DFT results

formula & space group & system & functional & remark & result \\
\hline
Ba2Ag4CuGe3 & P-4m2, No. 115 & +1.5% biaxial strain in the (001) plane & mBEEF & - & reflectance at 589 nm 55.35 %; refractive index at 589 nm 2.268; extinction coefficient at 589 nm 3.105; refractive index at 193 nm 1.157; extinction coefficient at 193 nm 1.738 \\
Ag2CuSiO4 & I-4, No. 82 & - & r2SCAN meta-GGA & - & reflectance at 589 nm 9.215 %; refractive index at 589 nm 1.702; extinction coefficient at 589 nm 0.445; refractive index at 193 nm 2.045; extinction coefficient at 193 nm 0.563 \\
TaFeGa5 & P4/mmm, No. 123 & - & DFT (PBEsol) & - & reflectance at 589 nm 52.99 %; refractive index at 589 nm 3.292; extinction coefficient at 589 nm 3.097; refractive index at 193 nm 1.268; extinction coefficient at 193 nm 3.104 \\
Hf3Ta2WN6 & P3m1, No. 156 & +3% uniaxial strain along [11-20] & rSCAN & - & reflectance at 589 nm 40.70 %; refractive index at 589 nm 2.876; extinction coefficient at 589 nm 2.092; refractive index at 193 nm 2.511; extinction coefficient at 193 nm 1.580 \\
In4Bi & P-3m1, No. 164 & - & r2SCAN+D3(BJ) & - & reflectance at 589 nm 85.49 %; refractive index at 589 nm 1.672; extinction coefficient at 589 nm 6.241; refractive index at 193 nm 0.161; extinction coefficient at 193 nm 1.909 \\
Cu2SnP2 & I-42d, No. 122 & - & r2SCAN meta-GGA & - & reflectance at 589 nm 47.83 %; refractive index at 589 nm 4.899; extinction coefficient at 589 nm 1.663; refractive index at 193 nm 1.547; extinction coefficient at 193 nm 2.249 \\
Mn3ZnSeTe3 & P3m1, No. 156 & - & DFT (PBEsol) & - & reflectance at 589 nm 28.96 %; refractive index at 589 nm 3.308; extinction coefficient at 589 nm 0.260; refractive index at 193 nm 1.723; extinction coefficient at 193 nm 1.880 \\
Nb3MoRu2 & P4/mmm, No. 123 & +0.75% uniaxial strain along [001] & WC & - & reflectance at 589 nm 65.63 %; refractive index at 589 nm 4.095; extinction coefficient at 589 nm 4.658; refractive index at 193 nm 0.867; extinction coefficient at 193 nm 2.996 \\
CrRh2Pb & I4/mmm, No. 139 & - & DFT (PBEsol) & - & reflectance at 589 nm 65.14 %; refractive index at 589 nm 3.768; extinction coefficient at 589 nm 4.528; refractive index at 193 nm 1.596; extinction coefficient at 193 nm 1.929 \\
hexagonal NbB2 & - & +1.5% shear strain between [11-20] and [0001] & r2SCAN meta-GGA & - & reflectance at 589 nm 70.34 %; refractive index at 589 nm 2.175; extinction coefficient at 589 nm 4.388; refractive index at 193 nm 2.411; extinction coefficient at 193 nm 1.977 \\
MgHg5Se6 & R32, No. 155 & on the lattice of MgPb5Se6 & r2SCAN meta-GGA & - & reflectance at 589 nm 38.27 %; refractive index at 589 nm 3.167; extinction coefficient at 589 nm 1.778; refractive index at 193 nm 1.769; extinction coefficient at 193 nm 1.457 \\
W2AlInO8 & Cm & - & r2SCAN meta-GGA & doubtful: two programs disagree under PBEsol & reflectance at 589 nm 20.21 % \\
VBSbO & P4/nmm, No. 129 & - & DFT (PBEsol) & - & reflectance at 589 nm 51.75 %; refractive index at 589 nm 2.788; extinction coefficient at 589 nm 2.960; refractive index at 193 nm 1.369; extinction coefficient at 193 nm 1.867 \\
SbAlPAs & Cm & - & DFT (PBEsol) & - & reflectance at 589 nm 55.57 %; refractive index at 589 nm 3.869; extinction coefficient at 589 nm 3.336; refractive index at 193 nm 1.008; extinction coefficient at 193 nm 2.362 \\
BaLa2SnO6 & P4/mmm & - & DFT (PBEsol) & - & reflectance at 589 nm 5.971 %; refractive index at 589 nm 1.563; extinction coefficient at 589 nm 0.282; refractive index at 193 nm 2.064; extinction coefficient at 193 nm 0.884 \\
Sc3GeN2 & P63/mmc, No. 194 & at 6 GPa & r2SCAN meta-GGA & - & reflectance at 589 nm 50.51 %; refractive index at 589 nm 2.372; extinction coefficient at 589 nm 2.793; refractive index at 193 nm 1.958; extinction coefficient at 193 nm 1.782 \\